First-principles data

PbZnSbF (P4/nmm) by SevenNet-0 (machine-learned potential) => Voigt–Reuss–Hill shear modulus 7.41 GPa, Young's modulus (Voigt–Reuss–Hill average) 21.05 GPa, C11 59.48 GPa, C12 30.12 GPa, C13 39.52 GPa, C33 65.41 GPa
intermetallic CaAu3Ga (I4mm) by MACE-MPA-0 (machine-learned potential) => Voigt–Reuss–Hill shear modulus 6.81 GPa, Young's modulus (Voigt–Reuss–Hill average) 19.78 GPa, C11 67.90 GPa, C12 64.36 GPa, C13 74.79 GPa, C33 111.5 GPa
Na2PbGe2Te4 (C2/m) by SevenNet-0 (machine-learned potential) => Voigt–Reuss–Hill shear modulus 5.53 GPa, Young's modulus (Voigt–Reuss–Hill average) 15.42 GPa, Poisson's ratio (Hill) 0.394, longitudinal wave velocity of the polycrystalline aggregate 2.385 km/s, polycrystalline shear wave velocity 0.999 km/s, Θ_D (elastic) 108.0 K
intermetallic VRuCoAl (P4mm), at the lattice parameters of VRuCoGa by PET-OMat-S (machine-learned potential) => Voigt–Reuss–Hill shear modulus 94.40 GPa, Young's modulus (Voigt–Reuss–Hill average) 242.9 GPa, C11 291.5 GPa, C12 135.3 GPa, C13 136.9 GPa, C33 305.9 GPa
Mn3In2Si (Cmmm) by GGA-PBEsol (remark: doubtful: the cells may differ in a second way, such as a distortion that only some of them made, so their differences needn't come from the stated change) => Voigt–Reuss–Hill shear modulus 42.10 GPa, Young's modulus (Voigt–Reuss–Hill average) 111.4 GPa, maximum site-projected spin moment 2.882 μB
V8Cr (I4/mmm) by MACE-MPA-0 (machine-learned potential) => Voigt–Reuss–Hill shear modulus 41.16 GPa, Young's modulus (Voigt–Reuss–Hill average) 115.7 GPa, C11 314.4 GPa, C12 148.7 GPa, C13 149.4 GPa, C33 316.0 GPa
NiInGaTe4 (I-4) by MACE-MPA-0 (machine-learned potential) => Voigt–Reuss–Hill shear modulus 12.99 GPa, Young's modulus (Voigt–Reuss–Hill average) 34.04 GPa, C11 41.60 GPa, C12 28.12 GPa, C13 22.81 GPa, C33 39.68 GPa
Sc2AsTe (P63/mmc) by MACE-MPA-0 (machine-learned potential) => Voigt–Reuss–Hill shear modulus 49.05 GPa, Young's modulus (Voigt–Reuss–Hill average) 119.5 GPa, C11 124.5 GPa, C12 34.05 GPa, C13 47.50 GPa, C33 131.1 GPa
Ca3SO6 (R-3) by GGA-PBEsol => Voigt–Reuss–Hill shear modulus 53.95 GPa, Young's modulus (Voigt–Reuss–Hill average) 143.1 GPa, C11 233.4 GPa, C12 92.72 GPa, C13 85.01 GPa
Sr2Se3 (P-1) by r2SCAN meta-GGA => Voigt–Reuss–Hill shear modulus 17.37 GPa, Young's modulus (Voigt–Reuss–Hill average) 45.77 GPa, Poisson's ratio (Hill) 0.318, longitudinal wave velocity of the polycrystalline aggregate 3.787 km/s, polycrystalline shear wave velocity 1.957 km/s
TiSeO (P31) by PET-MAD-S 1.6 (machine-learned potential) => Voigt–Reuss–Hill shear modulus 10.19 GPa, Young's modulus (Voigt–Reuss–Hill average) 24.72 GPa, C11 25.87 GPa, C12 8.39 GPa, C13 5.92 GPa, C33 37.82 GPa
Sr2Nb3O8 (strontium niobium oxide) (C2/m) by MACE-MPA-0 (machine-learned potential) => Voigt–Reuss–Hill shear modulus 32.36 GPa, Young's modulus (Voigt–Reuss–Hill average) 87.94 GPa, Poisson's ratio (Hill) 0.359, longitudinal wave velocity of the polycrystalline aggregate 5.395 km/s, polycrystalline shear wave velocity 2.531 km/s, Θ_D (elastic) 346.1 K
Li2HfBr6 (P-31m) by vdW-DF => Voigt–Reuss–Hill shear modulus 7.40 GPa, Young's modulus (Voigt–Reuss–Hill average) 18.77 GPa, C11 36.23 GPa, C12 10.13 GPa, C13 3.95 GPa
intermetallic Ca2Co3Au (R-3m) by MACE-MPA-0 (machine-learned potential) => Voigt–Reuss–Hill shear modulus 37.26 GPa, Young's modulus (Voigt–Reuss–Hill average) 96.74 GPa, C11 136.3 GPa, C12 65.52 GPa, C13 47.25 GPa, C33 128.8 GPa
In2MnHf2S6 (indium manganese hafnium sulfide) (C2/m) by MACE-MPA-0 (machine-learned potential) => Voigt–Reuss–Hill shear modulus 16.43 GPa, Young's modulus (Voigt–Reuss–Hill average) 41.68 GPa, Poisson's ratio (Hill) 0.269, longitudinal wave velocity of the polycrystalline aggregate 3.180 km/s, polycrystalline shear wave velocity 1.788 km/s, Θ_D (elastic) 204.0 K
SrWF6 (strontium tungsten fluoride) (Fm-3m), initially in the Fm-3m phase by PET-MAD-S 1.6 (machine-learned potential) => Voigt–Reuss–Hill shear modulus 19.56 GPa, Young's modulus (Voigt–Reuss–Hill average) 52.12 GPa, relative total energy (P312 phase taken as zero) -9.51 meV per atom, Poisson's ratio (Hill) 0.332
Na3InCl6 (sodium indium chloride) (R-3) by PET-OMAD-S+D3(BJ) (machine-learned potential) => Voigt–Reuss–Hill shear modulus 10.55 GPa, Young's modulus (Voigt–Reuss–Hill average) 27.90 GPa, C11 37.73 GPa, C12 18.49 GPa, C13 20.82 GPa, C33 40.30 GPa
ordered Si0.5Ge0.5 (I-4) by GFN1-xTB (tight binding) => Voigt–Reuss–Hill shear modulus 40.37 GPa, Young's modulus (Voigt–Reuss–Hill average) 103.2 GPa, C11 124.3 GPa, C12 50.71 GPa, C13 57.47 GPa, C33 117.5 GPa
intermetallic Li5AgCu (Imm2) by MACE-MPA-0 (machine-learned potential) => Voigt–Reuss–Hill shear modulus 10.08 GPa, Young's modulus (Voigt–Reuss–Hill average) 26.79 GPa, Poisson's ratio (Hill) 0.329, longitudinal wave velocity of the polycrystalline aggregate 3.623 km/s, polycrystalline shear wave velocity 1.828 km/s, Θ_D (elastic) 241.1 K
Sb4N6O (Pnnm) by SevenNet-0 (machine-learned potential) => Voigt–Reuss–Hill shear modulus 16.72 GPa, Young's modulus (Voigt–Reuss–Hill average) 45.09 GPa, Poisson's ratio (Hill) 0.348, longitudinal wave velocity of the polycrystalline aggregate 4.205 km/s, polycrystalline shear wave velocity 2.030 km/s, Θ_D (elastic) 243.0 K
Ba3MnO4 (barium manganese oxide) (R-3c) by rigid-ion Morse (force field) (remark: doubtful: it relaxed to a cell whose proportions differ from the given one's by over 8%) => Voigt–Reuss–Hill shear modulus 28.89 GPa, Young's modulus (Voigt–Reuss–Hill average) 74.13 GPa, C11 104.9 GPa, C12 40.11 GPa, C13 30.92 GPa, C33 99.74 GPa
intermetallic ScNbRuIn (P4mm) by PET-MAD-S 1.6 (machine-learned potential) => Voigt–Reuss–Hill shear modulus 52.31 GPa, Young's modulus (Voigt–Reuss–Hill average) 134.0 GPa, C11 219.1 GPa, C12 60.97 GPa, C13 61.43 GPa, C33 133.7 GPa
MgTl2Se4 (magnesium thallium selenide) (P-42m) by PET-OMat-S (machine-learned potential) => Voigt–Reuss–Hill shear modulus 12.44 GPa, Young's modulus (Voigt–Reuss–Hill average) 31.79 GPa, C11 34.55 GPa, C12 20.84 GPa, C13 18.76 GPa, C33 29.89 GPa
double perovskite Ba2MgWO6 (Fm-3m) by SevenNet-l3i5 (machine-learned potential) => Voigt–Reuss–Hill shear modulus 66.34 GPa, Young's modulus (Voigt–Reuss–Hill average) 167.8 GPa, C11 181.4 GPa, C12 87.56 GPa, C44 83.67 GPa, Poisson's ratio (Hill) 0.265